First-principles data

Task: estimate the DFT-PBEsol result for the point defect Cd_Sn in intermetallic ZrAgZnSn (Pmmm) (1 out of 8).
Answer: near-Fermi-level density of states (DOS, window half-width ≈ 0.4 eV) 0.408 states/eV per atom

Q: What does hybrid DFT (HSE06) give for the point defect V_Pt^{×} in intermetallic Ca2PtPdSn4 (Amm2) (32-site supercell)?
A: The near-Fermi-level density of states (DOS, window half-width ≈ 0.4 eV) is 0.305 states/eV per atom.

Q: What does MVS give for intermetallic Sc4PtNi2Au (11-20) (R-3m) (film thickness 11.4 Å)?
A: The near-Fermi-level density of states (DOS, window half-width ≈ 0.2 eV) is 0.692 states/eV per atom.

Task: estimate the DFT (LDA) result for the point defect Ru_Co in intermetallic Ir3Co (Pmmm) (dopant: Ru, 25%).
Answer: near-Fermi-level density of states (DOS, window half-width ≈ 0.4 eV) 1.110 states/eV per atom, spin polarisation in the vicinity of the Fermi level -2.49 %, net spin magnetisation per cell 1.742 μB and maximum atom-resolved spin moment 0.902 μB

Q: What does r2SCAN+SOC give for the point defect V_Ag^{×} in intermetallic PtAu4Ag (Cmc21) (36-atom cell, chemical potentials of the pure elements) (remark: doubtful: it includes the strain energy of another functional's geometry)?
A: The E_f is 0.9 eV.

Task: estimate the PET-OMAD-S+D3(BJ) (machine-learned potential) result for the point defect He_i^{×} in glaserite-type Cs3NaMo2O8 (28-atom cell, chemical potentials of the pure elements).
Answer: E_f 0.5 eV

Q: What does DFT (r2SCAN) give for the point defect V_Ca^{×} in Ca2NI (P63/mmc) (32-site supercell)?
A: The avg. 1NN radial relaxation around the defect (+ outward, − inward) is 0.211 angstrom and the max. displacement of host atoms is 0.212 angstrom.

Task: estimate the SevenNet-l3i5+D3(BJ) (machine-learned potential) result for Cu2LaSbO2SSe (Imm2).
Answer: formation enthalpy -1.4 eV atom⁻¹

Q: What does DFT (r2SCAN) give for PdNiGeSi (100) (Pmn21) (film thickness 6.7 Å)?
A: The nearest-neighbor distance averaged over all atoms is 2.315 angstrom, the geometric slab thickness excluding atomic radii is 5.029 angstrom and the minimum nearest-neighbour distance is 2.198 angstrom.

Task: estimate the DFT-PBEsol result for NiCo3Al2 (P4/mmm).
Answer: single-crystal elastic constant C13 163.4 GPa, single-crystal elastic constant C33 289.6 GPa, single-crystal elastic constant C44 156.9 GPa, maximum atom-resolved spin moment 0.946 μB and ν_VRH 0.290

Q: What does hybrid DFT (HSE06) give for cadmium diarsenide (CdAs2) (I4122)?
A: The calculated maximum gap around the Fermi energy is 0.952 eV and the calculated HOMO-LUMO gap is 0.952 eV.
In experiments on CdAs2 (I4122), the band gap is 1.0 eV (298 K).

Q: What does DFT (r2SCAN) give for intermetallic Ti4MnCu (P4/mmm)?
A: The near-Fermi-level density of states (DOS, window half-width ≈ 0.4 eV) is 1.259 states/eV per atom.

Q: What does SOGGA give for the point defect H_i^{×} in magnesium zinc oxide (MgZn6O7) (R3m) (42-atom cell, chemical potentials of the pure elements) (remark: doubtful: it includes the strain energy of another functional's geometry)?
A: The E_f is 1.1 eV.

Q: What does MACE-MPA-0 (machine-learned potential) give for the point defect Na_In (site 2 of 3) in intermetallic Pt3In2 (P63/mmc) (1 out of 16)?
A: The substitution energy is 1.1 eV.

Q: What does BLYP+D3(BJ) give for the point defect As_Te (next to 3 Cd and 1 Hg) in magnesium cadmium mercury telluride (MgCdHg3Te5) (Cm) (1 out of 15)?
A: The calculated HOMO-LUMO gap is 0.000 eV.

Q: What does hybrid DFT (HSE06) give for the (111) surface plane of rhodium aluminum boride (Rh6Al2B) (Fm-3m) (film thickness 18.0 Å) (remark: doubtful: it includes the strain energy of another functional's geometry)?
A: The surface energy per unit area is 2.0 J/m^2.

Q: What does DFT (r2SCAN) give for intermetallic CaPt2In (P63/mmc)?
A: The a is 4.566 angstrom, the length of lattice vector c is 9.010 angstrom, the density is 11.13 g cm⁻³, the nearest-neighbor distance averaged over all atoms is 2.817 angstrom and the minimum nearest-neighbour distance is 2.749 angstrom.

Q: What does OFR2 give for intermetallic V4Co3Os (Im-3m)?
A: The near-Fermi-level density of states (DOS, window half-width ≈ 0.4 eV) is 0.830 states/eV per atom, the spin polarisation in the vicinity of the Fermi level is 57.93 % and the maximum atom-resolved spin moment is 1.323 μB.

Q: What does PET-OMat-S (machine-learned potential) give for Mg4Hf4Cu3AgZn4 (P-43m)?
A: The polycrystalline shear wave velocity is 2.393 km s⁻¹ and the Debye temperature from elastic wave velocities is 308.6 K.

Q: What does DFT-PBEsol give for intermetallic AuAg2 (100) (Immm) (film thickness 7.1 Å)?
A: The calculated band gap is 0.0 eV.

Q: What does DFT (r2SCAN) give for Cs3RbTe2Cl8Br4 (P-4m2)?
A: The directionally averaged hole effective mass (harmonic mean) is 1.449 m₀ and the E_mix (ref. Cs2TeCl4Br2 and Rb2TeCl4Br2, both I4/mmm) is 0.831 meV atom⁻¹.

Task: estimate the DFT-PBEsol result for intermetallic Co3PtNi3 (0001) (P63/m) (film thickness 6.1 Å).
Answer: calculated band gap 0.0 eV

Task: estimate the hybrid DFT (HSE06) result for a neutral Mg-on-Cd antisite (site 1 of 3) in MgCd5Te6 (P-4m2) (24-atom cell, from the pure elements) (remark: doubtful: it includes the strain energy of another functional's geometry).
Answer: E_f -0.9 eV

Task: estimate the PET-MAD-S 1.6 (machine-learned potential) result for MgCdHg4Zn2Te8 (Cm).
Answer: B0 40 GPa

Q: What does DFT (r2SCAN) give for intermetallic Ba3Pd2Cd2 (Immm)?
A: The near-Fermi-level density of states (DOS, window half-width ≈ 0.4 eV) is 0.548 states/eV per atom.

Task: estimate the HISS result for V2OH2F2 (C2/c).
Answer: calculated band gap 4.1 eV

Task: estimate the PET-OMat-S (machine-learned potential) result for the point defect Si_Ge^{×} (site 1 of 3) in Ge3Sn2SiN8 (Pm) (28-atom cell, chemical potentials of the pure elements).
Answer: E_f -2.6 eV

Task: estimate the hybrid DFT (HSE06) result for yttrium scandium rhodium telluride (Y3ScRh4Te4) (P-43m).
Answer: atomic volume 22 Å³/atom

Q: What does MACE-MPA-0 (machine-learned potential) give for LaIrSbO6 (P312)?
A: The single-crystal elastic constant C44 is 47.91 GPa, the ν_VRH is 0.350, the vL (polycrystal) is 5.125 km s⁻¹, the polycrystalline shear wave velocity is 2.459 km s⁻¹ and the Debye temperature from elastic wave velocities is 340.1 K.

Task: estimate the r2SCAN+SOC result for the (10-10) surface of β-SrCN2 (R-3m) (4.6 Å film).
Answer: E_vac − E_CBM 1.9 eV

Task: estimate the HISS result for intermetallic Sc3NiZn2 (P2/m).
Answer: near-Fermi-level density of states (DOS, window half-width ≈ 0.4 eV) 0.494 states/eV per atom

Task: estimate the BEEF-vdW result for the (010) surface of Ti4Mo (P21/m) (8.7 Å film).
Answer: work function φ 4.3 eV